a free-standing (011) film of 8 cation layers cut from polar orthorhombic (Pca21) ZrO2, polar axis c, with 1 × (O replaced by NH) on each face per 38 Å² cell by HSE06 on r2SCAN+rVV10 geometries (remark: not checked against measurements; includes the effect of the field from its faces' net charge; the bare film is only metastable; it may have no barrier to the lower form; only metastable) → energy change from the bare film (per O replaced by NH, taking up NH3 and giving off H2O, negative if favorable) 1.051 eV
polar o-phase (Pca21) Hf0.5Zr0.5O2 (011) film with 8 layers of metal ions and vacuum on both sides, c as the polar axis, Hf layers alternating with Zr layers, 37 Å² surface cell with 1 H⁺ bound to the negative side and 1 OH⁻ to the positive side by one-shot HSE06 on r2SCAN+rVV10 orbitals and geometries (remark: not checked against measurements; the bare film is only metastable) → energy change from the bare film (per pair of charges put on the faces, taking up H2O, negative if favorable) -2.592 eV
free-standing rhombohedral (R3) HfO2(111) slab with 5 cation layers, indexed on a 5.1 × 5.1 × 5.1 Å cell, with 2 × (O replaced by 2 F) on each face per 44 Å² cell, faces named by its polarization as cut by PBEsol on r2SCAN+rVV10 geometries (remark: not checked against measurements; the film left that phase as it relaxed, and what it became depends on the search; rough, as the bare film leaves this phase) → energy change from the bare film (per O replaced by 2 F, taking up HF and giving off H2O, negative if favorable) -2.016 eV